Simulation summary

HISS run on K2VBr6 in Fm-3m, (111) surface, 5.9 Å film finished: net magnetic moment μ = 0.11 μB/atom
HSE run on PuOsB4(010) slab in Cmmm, No. 65, t_film = 14.1 Å (remark: not the ground state) finished: net magnetic moment μ = 0.76 μB/atom
GGA-PBEsol run on FePt4Zn(110) slab in P4/mmm, No. 123, t_film = 7.7 Å finished: net magnetic moment μ = 0.63 μB/atom
GGA-PBEsol run on GdCoPbSi2 in Fmm2, No. 42 finished: net magnetic moment μ = 1.37 μB/atom
BEEF-vdW run on Mn4RhCo3 in I4/mmm, No. 139 finished: net magnetic moment μ = 2.04 μB/atom
DFT-LDA run on Rh3Co4(11-20) slab in R-3m, No. 166, t_film = 6.5 Å finished: net magnetic moment μ = 1.23 μB/atom
r2SCAN+rVV10 run on TaV2Mn3(110) slab in P4/mmm, No. 123, t_film = 8.2 Å (remark: doubtful) finished: net magnetic moment μ = 0.40 μB/atom
r²SCAN run on Ce2In(11-20) slab in P63/mmc, No. 194, t_film = 5.4 Å (remark: doubtful) finished: net magnetic moment μ = 0.59 μB/atom
r²SCAN run on U2O2Te in I4/mmm finished: net magnetic moment μ = 1.20 μB/atom
TM run on TaV3Te8 in R-3m, No. 166, two-dimensional (2D) nanosheet, 2-layer slab finished: net magnetic moment μ = 0.36 μB/atom
TM run on Fe2Ru4InGa in P4/mmm, No. 123 finished: net magnetic moment μ = 0.80 μB/atom
r²SCAN run on Fe5Pt3PdNi in P4mm, (110) surface, 5.6 Å film finished: net magnetic moment μ = 1.87 μB/atom
r²SCAN run on Na2TiNi2S4(010) slab in C2/m, No. 12, t_film = 5.2 Å finished: net magnetic moment μ = 0.30 μB/atom
r²SCAN run on Ti6Al2C(111) slab in Fm-3m, No. 225, t_film = 14.1 Å finished: net magnetic moment μ = 0.45 μB/atom
HSE run on CrSbSe(001) slab in P213, No. 198, t_film = 6.3 Å finished: net magnetic moment μ = 1.00 μB/atom
PBEsol+SOC run on LiNbO3-type LiUO3 finished: net magnetic moment μ = 0.15 μB/atom
GGA-PBEsol run on wolframite-type iron(II) molybdate(110) slab, t_film = 3.6 Å finished: net magnetic moment μ = 0.67 μB/atom
GGA-PBEsol run on YFeB in P4/nmm finished: net magnetic moment μ = 0.28 μB/atom
HSEsol run on UAs in Pm-3m, (110) surface, 9.8 Å film finished: net magnetic moment μ = 1.42 μB/atom
r²SCAN run on TlMnSbI6(11-20) slab in P312, No. 149, t_film = 11.3 Å finished: net magnetic moment μ = 0.56 μB/atom
GGA-PBEsol run on UFe2P2 in I4/mmm, No. 139 finished: net magnetic moment μ = 0.07 μB/atom
MVS run on FeCuO in P4/nmm, No. 129, two-dimensional (2D) nanosheet, layer number N = 1 (remark: not the ground state) finished: net magnetic moment μ = 1.34 μB/atom
HSE run on MnGe4Se5(110) slab in I4, No. 79, t_film = 12.3 Å finished: net magnetic moment μ = 0.50 μB/atom
GGA-PBEsol run on CsCuCoS2 in I-4m2, No. 119 finished: net magnetic moment μ = 0.53 μB/atom
rMS-RPBEl run on Mn2FeSn(110) slab in F-43m, No. 216, t_film = 8.4 Å finished: net magnetic moment μ = 2.52 μB/atom
DFT-LDA run on MnFeB2(010) slab in Amm2, No. 38, t_film = 8.7 Å finished: net magnetic moment μ = 1.01 μB/atom
GGA-PBEsol run on Co8Sn(100) slab in I4/mmm, No. 139, t_film = 11.3 Å finished: net magnetic moment μ = 1.35 μB/atom
GGA-PBEsol run on Sr4RuO6 in R-3c, No. 167 finished: net magnetic moment μ = 0.18 μB/atom
HSE run on clinopyroxene CaFeGe2O6 finished: net magnetic moment μ = 0.40 μB/atom
HSE12s run on B19 TiAu finished: net magnetic moment μ = 0.72 μB/atom
PBEsol+SOC run on NaLi3NpO5 in Cm, No. 8 finished: net magnetic moment μ = 0.08 μB/atom
r²SCAN run on NiGeO3 in R-3 finished: net magnetic moment μ = 0.40 μB/atom